Q: What does vdW-DF give for the Ti4SiC2Sb(11-20) surface (P-6m2, no. 187) (6.2 Å slab)?
A: The work function Φ is 3.2 eV.

Task: estimate the HSE result for the MgTi2Pt2(100) surface (P4/mbm, no. 127) (11.3 Å slab).
Answer: work function Φ 4.1 eV

Q: What does GGA-PBEsol give for the (010) surface of Au4Cu5Zn (C2/m) (5.8 Å film)?
A: The work function Φ is 4.9 eV.

Q: What does HSE give for the Sr3Mg2Au3Sn(110) surface (Amm2, no. 38) (8.2 Å slab)?
A: The work function Φ is 2.9 eV.

Q: What does AM05 give for the L21 HfNi2Ga(110) surface (4.2 Å slab)?
A: The work function Φ is 3.6 eV.

Q: What does PBEsol+SOC give for the (100) surface of PrPd2Si2 (I4/mmm) (4.1 Å film) (remark: not the ground state)?
A: The work function Φ is 4.1 eV.

Q: What does r²SCAN+SOC give for the ordered W0.1Mo0.9(110) surface (P4/mmm, no. 123) (4.4 Å slab)?
A: The work function Φ is 4.5 eV.

Task: estimate the r²SCAN result for the SrRh2Al2(100) surface (P4/nmm, no. 129) (4.3 Å slab).
Answer: work function Φ 2.6 eV